* 4H-SiC (space group P63mc), Al on Si's site next to Be on Si's site, 4H polytype, charge -1, spin 1, on the hexagonal site of Si and the hexagonal site of Si, about C1 symmetry, nucleus: C with 2 Si at 1.84 to 1.85 Å, 1 Be at 1.85 Å and 1 Al at 2.00 Å, 3.2 Å from the atom with the most spin: HSE06 hybrid DFT (remark: the ground state is unsure) isotropic HFCC for ¹³C 22.9 MHz, ¹³C anisotropic hyperfine parameter b (A∥ = a + 2b) 18.1 MHz, N↑ − N↓ in the atom's Voronoi cell 0.425 electrons, s-projected spin magnetization within the atom's PAW sphere 0.014 electrons, p contribution to the site's PAW-sphere spin magnetisation 0.241 electrons